Al3CoLa3Si2, slab cut parallel to the (10-10) plane, thickness ≈ 12 Å, indices referred to the ordered cell, Sc substituted for the outermost La
functional: rMS-RPBEl
vacuum work function: 3.65 eV

CrKCs2Br6 [Fm-3m, #225]
functional: DFT-PBEsol
net magnetization: 0.30 μ_B/atom

1T-PtS2 [P-3m1], Ru substituting for Pt, 1 in 9
functional: HSE06+D3(BJ)
theoretical HOMO-LUMO gap: 0.000 eV

In2CuAgSe4 [I-42m, #121]
functional: DFT-PBEsol
volume: 25.6 Å^3/atom

Ga2BN2P [Imm2, #44], (100) face, 4.8 Å thick film
functional: PBEsol+D3(BJ)
remark: doubtful: it includes the strain energy of another functional's geometry
specific surface energy: 1.88 J/m^2

PtIr5 [P4/mmm, #123], (110) face, 3.8 Å thick film
functional: r²SCAN+SOC
specific surface energy: 2.85 J/m^2

Zr2InN [Cmcm], (001) surface, 4.6 Å film
functional: DFT-PBEsol
DOS within ~0.2 eV of E_F: 0.587 states/eV per atom

MgZrNi2, (010) film, about 10 Å thick (on the ordered crystal's own axes), with Cd for the outermost Mg
functional: DFT-HSE06
vacuum work function: 3.90 eV

Ni12SrB6 [R-3m, #166], Au dopant on a Ni site (Au_Ni) (3-fold site), doped with 4.17% gold
functional: DFT-r2SCAN
DOS within ~0.4 eV of E_F: 0.476 states/eV per atom

Co4ZrHf3 [R-3m, #166], neutral Hf vacancy (V_Hf) (site 2 of 2), 32-site supercell, all Δμ = 0 relative to the elemental phases
functional: r²SCAN+rVV10
remark: doubtful: it includes the strain energy of another functional's geometry
energy of formation: 3.42 eV

HCrO2 [Pc, #7], Mn dopant on a Cr site (Mn_Cr), substituted fraction x = 1/12
functional: DFT-PBEsol
length of lattice vector a: 2.870 angstrom
b: 4.328 angstrom
unit-cell parameter c: 5.650 angstrom
avg. dopant–NN distance (6 neighbors): 2.001 angstrom
change in average atomic volume: 0.338 %

AuHfN [R-3m, #166], (11-20) face, 10.5 Å thick film
functional: vdW-DF-C09
conduction band minimum below the vacuum level: 3.93 eV

InBaLiCl6 [P312, #149], Se dopant on a Cl site (Se_Cl), doped with 16.7% selenium
functional: DFT-PBEsol
total spin magnetic moment of the cell: 1 μ_B
maximum spin magnetic moment on a single atom: 0.535 μ_B

Chevrel-phase BiMo6Se8, W dopant on a Mo site (W_Mo), substituted fraction x = 1/12
functional: DFT-PBEsol
ΔE_sub: 0.50 eV

CoAs2O6 [P-31m, #162], (10-11) face, 6.1 Å thick film
functional: HISS
remark: not the ground state
net magnetization: 0.33 μ_B/atom

Au2ZnGa2 [P-3m1], (0001) surface, 15.8 Å film
functional: TASK
DOS within ~0.2 eV of E_F: 0.281 states/eV per atom

KIrSe2 [R-3m]
functional: LAK
remark: doubtful
electron effective mass: 0.35 m_0

YLi2RbCl6 [R-3, #148], neutral Cl interstitial (Cl_i), 40-site supercell, all Δμ = 0 relative to the elemental phases
functional: optPBE-vdW
remark: doubtful: it includes the strain energy of another functional's geometry
energy of formation: 0.57 eV

Ba2Pd4SnSb3 [C222], Ni substituting for Pd (site 2 of 3), 1 in 12
functional: BEEF-vdW
DOS within ~0.4 eV of E_F: 0.540 states/eV per atom

PtNi2CuAl2 [P4mm]
functional: DFT-r2SCAN
DOS within ~0.2 eV of E_F: 0.457 states/eV per atom

Ti2GeN [P6_3/mmc, #194], Nb dopant on a Ti site (Nb_Ti), substituted fraction x = 1/16
functional: HSE12s
DOS within ~0.4 eV of E_F: 0.446 states/eV per atom

Ga2In6Te3Se5 [P3m1, #156], neutral Se vacancy (V_Se) (site 4 of 5), 48-site supercell, all Δμ = 0 relative to the elemental phases
functional: HSE06+D3(BJ)
remark: doubtful: it includes the strain energy of another functional's geometry
energy of formation: 3.16 eV

PtSnO4 [I4_1md, #109], (110) face, 11.6 Å thick film
functional: r²SCAN+rVV10
specific surface energy: 2.02 J/m^2

FeHfB4 [Cmmm, #65]
functional: r²SCAN+rVV10
DOS within ~0.4 eV of E_F: 0.307 states/eV per atom